First-principles data

formula  space group  functional  result
scandium oxychloride (ScOCl)  R3̄m  r²SCAN+rVV10  mean atomic volume 16.2 Å³/atom
RbSrCl3  R-3  r²SCAN+rVV10  formation energy per atom -2.63 eV per atom
BaOsO3  Pm-3m  r2SCAN  maximum atomic magnetic moment μ_max 0.85 μB; volume magnetization μ_0M 0.00 T; absolute value of the spin polarization at E_F 0.0 %; FM stabilisation energy against the most favourable competing order -5 meV per magnetic atom
ZnNiS₂  Pc  r²SCAN+rVV10  maximum atomic magnetic moment μ_max 1.32 μB; volume magnetization μ_0M 0.00 T; FM stabilisation energy against the most favourable competing order -34.9 meV per magnetic atom
Mn₃Rh₄Bi  I4/mmm  r²SCAN+rVV10  magnetization M 1.76 μ_B/atom
Li₂Rh₃B₂  Pbam  PBE  formation energy per atom -0.50 eV per atom
CaVO3  C2/c  r2SCAN  formation energy per atom -2.89 eV per atom
SmZn2Ga2  I4/mmm  the free ion's multiplets  free-ion μ_eff of the f ion at 300 K 1.6 μB
C₃H₂N₂Cl₄  Cm  r²SCAN+D4  formation energy per atom -0.11 eV per atom
CsBaCo2O5  Cm  r²SCAN+U  formation energy per atom -1.61 eV per atom
Na2CrCl4  Pbam  PBE  D_calc 2.43 g/cm³; energy relative to competing phases 64 meV per atom; E_coh 3.16 eV per atom; DOS at E_F 0.15 per eV per atom
Li₂AuAl  F4̄3m  r2SCAN  mean atomic volume 14.7 Å³/atom
Rb2MgBeF6  Fm-3m  HSE06  theoretical electronic band gap 9.79 eV
Cs₂NaMnCl₆  I4/mmm  r²SCAN+U  magnetization M 0.40 μ_B/atom
Mn₂Th₄As₃N₄  I4/mmm  r2SCAN  formation energy per atom -1.54 eV per atom
CuNbW₂S₆  C2  PBE  D_calc 5.89 g/cm³; energy relative to competing phases 41 meV per atom; E_coh 5.36 eV per atom